| Compound | Case | Theory | Shortest Ta–Cl bond length (central atom to ligand) [angstrom] | Center-to-ligand d_max(Ta–Cl) [angstrom] | Shortest Ta–N bond length (central atom to ligand) [angstrom] | Center-to-ligand d_max(Ta–N) [angstrom] | Smallest angle between two Ta–Cl bonds at the same Ta atom [deg] | Largest ∠Cl–Ta–Cl [deg] |
|---|---|---|---|---|---|---|---|---|
| gaseous TaCl4(Me-amd) | name: tetrachloro(N,N'-dimethylacetamidinato)tantalum | ωB97X-D3(BJ) | 2.313 | 2.345 | 2.116 | 2.122 | 90 | 178 |